Q: What does r2SCAN give for Ga$_5$P$_2$AsSb$_2$ [I$\bar{4}$m2, #119]?
A: The mean atomic volume is 24.0 Å³ per atom.

Q: What does r2SCAN give for MnRh$_2$WO$_8$ [Cmmm, #65]?
A: The a is 6.436 Å, the b-axis length is 6.462 Å, the c-axis lattice parameter is 6.064 Å, the crystal density is 7.540 g/cm^3, the mean nearest-neighbor separation is 1.935 Å and the shortest W–neighbor distance in the first coordination shell is 1.924 Å.

Q: What does WC give for Pt$_3$Mg [I4/mmm, #139]?
A: The electronic density of states near the Fermi level (within about 0.2 eV) is 1.123 states/eV per atom and the average band velocity magnitude at E$_F$ is 2.488 10⁵ m/s.

Task: estimate the HSE03+SOC result for C$_4$H$_5$N$_3$Se [P$\bar{1}$, #2].
Answer: calculated direct gap E$_g$,dir 4.348 eV and hole eff. mass (directional harmonic avg.) 3.465 m₀

Q: What does GLLB-SC give for CsSrBi [P4/nmm, #129] (external pressure of 3 GPa)?
A: The conduction-band effective mass is 0.21 m₀.

Q: What does MACE-MPA-0 (machine-learned potential) give for Li$_4$CuCl$_5$ [R3m, #160] (remark: without LO-TO splitting)?
A: The highest phonon wavenumber at q = 0 (without LO–TO splitting) is 397 cm⁻¹.

Task: estimate the HSE06+D3 result for C$_6$H$_5$ClN$_2$ [P$\bar{1}$, #2].
Answer: calculated VBM–CBM gap 3.52 eV

Q: What does GLLB-SC give for HfSiO$_4$ [F$\bar{4}$3m, #216] (+2.4% strain applied along the [110] axis)?
A: The calculated direct gap E$_g$,dir is 9.375 eV.

Q: What does PET-OMat-S (machine-learned potential) give for Co$_2$Ag$_2$CuNi [C2/m, #12]?
A: The frequency of the lowest Γ-point optical mode (negative values denote imaginary frequencies) is 37.58 cm⁻¹.

Task: estimate the HSE06 result for Ta$_4$VTi$_5$ [P4/mmm, #123] (at the lattice parameters of Ta$_4$VMn$_5$).
Answer: calculated VBM–CBM gap 0.00 eV

Task: estimate the rVV10 result for TaW$_3$S$_4$Se$_4$ [Imm2, #44] (-1.6% (010) biaxial strain).
Answer: calculated VBM–CBM gap 0.00 eV

Q: What does PET-OMat-S (machine-learned potential) give for Nb4RuCo4Ni [P4/mmm]?
A: The K$_0$ is 188 GPa.